Computed values

crystal; system; theory; remark; result
a-SiO2 (4.1 OH/nm²); "reaction O-H* + Mo(NMe2)4 → O-Mo(NMe2)3* + HNMe2 (Mo(NMe2)4 = tetrakis(dimethylamido)molybdenum) at a full inhibitor layer of (dimethylamino)trimethylsilane (bound by SiMe3(NMe2) + H* → SiC3H9* + C2H7N; 2.8 per nm²), less one molecule per cell,, A = 1.45 nm², P = 10 Pa"; transition-state theory on optB88-vdW//r2SCAN+rVV10; "not checked against measurements; from a constrained structure, not a true saddle; its electronic state is in doubt; one patch of a glass that a learned potential made; the slab has a lower form; with estimated vibrations"; "log10 of the net rate per site in s⁻¹, ignoring competing reactions (150 °C) -6.1; log10 of the net rate per site in s⁻¹, ignoring competing reactions (250 °C) -5.9; log10 of the net rate per site in s⁻¹, ignoring competing reactions (350 °C) -5.7"
pristine Ru(0001); "reaction [I]* + Hf(NMe2)4 → NMe2* + [I]Hf(NMe2)3* (Hf(NMe2)4 = tetrakis(dimethylamido)hafnium) at a full inhibitor layer of iodoethane (bound by EtI → C2H4* + I* + ½ H2; 2.5 per nm²), less one molecule per cell,, A = 1.57 nm², P = 10 Pa"; transition-state theory on rev-vdW-DF2//r2SCAN+rVV10; "not checked against measurements; the product can fall back, so it assumes a further step that takes 1 s; with estimated vibrations"; "log10 of the net rate per site in s⁻¹, ignoring competing reactions (150 °C) -13.8; log10 of the net rate per site in s⁻¹, ignoring competing reactions (250 °C) -15.0; log10 of the net rate per site in s⁻¹, ignoring competing reactions (350 °C) -15.8"
amorphous Si3N4 with 4.3 NH2 and 4.3 NH per nm²; reaction N-H* + SiH2I2 → N-SiH2I* + HI, 1.16 nm² cell, gas at 10 Pa; transition-state theory on ωB97M-V//r2SCAN+rVV10; "r2SCAN+rVV10 missed its lab check on sticking probabilities; its edge-sharing tetrahedra may be unusually reactive; one patch of a glass that a learned potential made; the adsorbed by-product has given its proton to another atom; the adsorbed molecule has a nearly broken bond; the slab has a lower form"; "log10 of the net rate per site in s⁻¹, ignoring competing reactions (150 °C) 3.8; log10 of the net rate per site in s⁻¹, ignoring competing reactions (250 °C) 2.9; log10 of the net rate per site in s⁻¹, ignoring competing reactions (350 °C) 2.1; log10 of the net rate per site in s⁻¹, ignoring competing reactions (450 °C) 1.5"